{"formula": "MgZnSn2As4", "sg": "I-4", "case": "Pb substituting for Sn (site 1 of 2), sublattice concentration 1/10", "xc": "r2SCAN", "unit-cell edge length a [Å]": 5.970, "lattice constant c [Å]": 11.94, "average distance from the dopant site to its 4 nearest neighbors [Å]": 2.703, "relative variation of the volume per atom [%]": 0.534}
{"formula": "ZrVSe4", "sg": "P2/m", "case": "As substituting for Se (next to 1 V and 2 Zr), 6.25% As", "xc": "r²SCAN+D3(BJ)", "unit-cell edge length a [Å]": 6.029, "lattice parameter b [Å]": 3.597, "lattice constant c [Å]": 6.245, "average distance from the dopant site to its 3 nearest neighbors [Å]": 2.619, "relative variation of the volume per atom [%]": -0.763}
{"formula": "CdZnTe2", "sg": "P-4m2", "case": "neutral Cd antisite on the Te site (next to 4 Cd), periodic cell with 32 atoms", "xc": "r2SCAN", "mean outward relaxation of the nearest neighbours around the defect [Å]": 0.000, "greatest distance moved by any host atom [Å]": 0.094}
{"formula": "Mg2CdZn2Te5", "sg": "I-4m2", "case": "(100) slab, film thickness 4.4 Å", "xc": "HSE06", "valence band maximum below the vacuum level [eV]": 6.01}
{"formula": "LaSc2Zn", "sg": "P4/mmm", "case": "neutral Zn vacancy, periodic cell with 32 atoms", "xc": "r2SCAN", "mean outward relaxation of the nearest neighbours around the defect [Å]": -0.048, "greatest distance moved by any host atom [Å]": 0.101}
{"formula": "Nb2CuZn3", "sg": "P63/mmc", "xc": "HSE06", "remark": "doubtful: it includes the strain energy of another functional's geometry", "ΔEf [eV atom⁻¹]": -0.09}
{"formula": "Ba2SnGe", "sg": "Amm2", "xc": "MACE-MPA-0 (machine-learned potential)", "lowest zone-centre optic mode frequency (negative when imaginary) [cm⁻¹]": 55.32}
{"formula": "In2Al3P2As3", "sg": "C2", "case": "(100) slab, film thickness 18.2 Å", "xc": "HSE06", "γ_surf [J m-2]": 1.06}
{"formula": "Sc5IrIn4", "sg": "P4/mmm", "case": "(110) slab, film thickness 6.7 Å", "xc": "PBEsol", "remark": "doubtful", "electronic DOS in a window of about ±0.2 eV centered on the Fermi energy [states/eV per atom]": 1.023}
{"formula": "YScInAl", "sg": "P4mm", "case": "Hg substituting for In, 1 in 8", "xc": "optPBE-vdW", "remark": "doubtful: it includes the strain energy of another functional's geometry", "substitution energy E_sub [eV]": -0.01}
{"formula": "FeCo7Pt8", "sg": "C2/m", "case": "Pd substituting for Pt (site 4 of 4), sublattice concentration 1/24", "xc": "PBEsol", "electronic DOS in a window of about ±0.4 eV centered on the Fermi energy [states/eV per atom]": 1.125, "near-EF spin polarization [%]": -53.50, "total spin moment per cell [μ_B]": 56.26, "maximum local spin moment [μ_B]": 2.970}
{"formula": "Zr2In", "sg": "C2/m", "case": "(001) slab, film thickness 13.8 Å", "xc": "HSE03", "theoretical E_gap [eV]": 0.00}
{"formula": "AuAl", "sg": "Pnma", "case": "Fe substituting for Au, 6.25% Fe doping", "xc": "HSE06", "electronic DOS in a window of about ±0.4 eV centered on the Fermi energy [states/eV per atom]": 0.210, "near-EF spin polarization [%]": -4.70, "maximum local spin moment [μ_B]": 2.439}
{"formula": "HfTa5C6", "sg": "P4/mmm", "case": "Cl substituting for C (site 3 of 4), 1 in 24", "xc": "r2SCAN", "electronic DOS in a window of about ±0.4 eV centered on the Fermi energy [states/eV per atom]": 0.281}
{"formula": "LiTlCl4", "sg": "C2/m", "case": "2D form, N = 3 layers", "xc": "rVV10", "conduction band minimum below the vacuum level [eV]": 6.28}
{"formula": "ZnIn8", "sg": "I4/mmm", "case": "(101) surface, 8.2 Å film", "xc": "mBEEF", "remark": "doubtful: it includes the strain energy of another functional's geometry", "γ_surf [J m-2]": 0.28}
{"formula": "Mg2HfZrRh4", "sg": "P4/mmm", "case": "neutral Rh vacancy, 32-atom supercell, referenced to the pure elements", "xc": "PBEsol", "formation energy [eV]": 2.54}
{"formula": "VRuCoGa", "sg": "F-43m", "case": "(110) slab, film thickness 8.2 Å", "xc": "LDA", "remark": "doubtful: it includes the strain energy of another functional's geometry", "γ_surf [J m-2]": 2.35}
{"formula": "TaVMo2O11", "sg": "R3m", "case": "2D form, 1 monolayer", "xc": "HSE06+D3", "remark": "doubtful", "conduction band minimum below the vacuum level [eV]": 7.26}
{"formula": "MnFe2Co", "sg": "P-6m2", "case": "(11-20) surface, 7.3 Å film", "xc": "PBEsol", "remark": "doubtful", "magnetic moment per atom [Bohr magnetons per atom]": 1.07}
{"formula": "CeRuSi3", "sg": "I4mm", "case": "(100) slab, film thickness 6.2 Å", "xc": "r²SCAN+SOC", "remark": "doubtful: it includes the strain energy of another functional's geometry", "γ_surf [J m-2]": 1.49}
{"formula": "La2Pt4AlSi3", "sg": "C222", "case": "neutral Pt vacancy (site 3 of 3), 30-atom supercell, referenced to the pure elements", "xc": "SevenNet-l3i5 (machine-learned potential)", "formation energy [eV]": 2.78}
{"formula": "K2AgNiBr6", "sg": "R-3", "case": "(10-10) slab, film thickness 4.2 Å", "xc": "PBEsol", "magnetic moment per atom [Bohr magnetons per atom]": 0.30}
{"formula": "Ti5Co6Ni", "sg": "Immm", "case": "(001) surface, 11.8 Å film", "xc": "HSE06", "electronic DOS in a window of about ±0.2 eV centered on the Fermi energy [states/eV per atom]": 0.516}